First-principles data

Calculations on an isolated pair of neutral Nb and Re atoms (lowest electronic state found, the interaction energy over the bare nuclei's repulsion) with scalar-relativistic r2SCAN (remark: not checked against measurements; lacks spin-orbit coupling, which matters here) yield a screening function (1.8 Å apart) of -0.000128 and a screening function (2 Å apart) of -0.000195.
With HSE06, we obtain for a single N-for-O substitution in an amorphous InGaZnO4 model obtained by cooling at 270 K ps⁻¹ (remark: a learned potential made the glass; not checked against measurements, and a related check on crystals missed; the sites that gave a value needn't be typical) a standard deviation over sites of the reaction energy of filling the O vacancy (from ½N2, charge 0 when empty and -1 when filled, Fermi level at the conduction band minimum) of 0.54 eV and a standard deviation over sites of the reaction energy of filling the O vacancy (from ½N2, charge +2 when empty and -1 when filled, Fermi level at the conduction band minimum) of 0.94 eV.